DFT results

wurtzite AlN doped with 8.33% Lu on the cation sites, film orientation (0001), -3% biaxial strain, single quasi-random Al44Lu4N48 supercell, mono-domain / DFT (LDA) (remark: the same calculation in r2SCAN+rVV10 missed its lab check) / d33,f (clamped film, out-of-plane) 2.94 pm/V
Au_3/TaC(100) (clean surface), lowest-energy geometry found, no chemical reaction with the support / RPBE (remark: the same calculation in r2SCAN+rVV10 missed its lab check) / cluster binding energy per atom vs. separated adatoms on the surface (positive = bound) 0.04 eV / dissociation energy for loss of one atom as an isolated adatom 0.03 eV / E/atom above the bulk metal 0.35 eV / E_b = (E_slab + n E_atom − E_cluster/slab)/n 2.11 eV
amorphous Ga2O3, O atom (bonded to 3 Ga; 3.06 Å from the defect) at interstitial H (charge -1; as a hydroxyl; nearest metals Ga at 2.4 Å, Ga at 2.4 Å, Ga at 2.8 Å, Ga at 3.2 Å and Ga at 3.4 Å) / DFT-r2SCAN (remark: such values missed their lab check; a learned potential made the glass; metals trap two of the electrons, and in HSE06 such forms are almost never as stable as charge +1; includes a lasting rearrangement of the glass) / ¹⁷O quadrupolar coupling constant C_Q 6.28 MHz / asymmetry η_Q of the quadrupole coupling tensor 0.24
RhAl [Pm-3m], F trapped at a vacancy of Al, F next to 8 Rh and 6 Al, including the vacancy's formation, F taken from F2 gas, removed Al referred to the pure element / r2SCAN+rVV10 on rescaled r2SCAN geometries (remark: not checked against measurements) / energy of solution ΔE_sol (ZPE not included) 1.36 eV / dissolution energy with r2SCAN zero-point correction 1.36 eV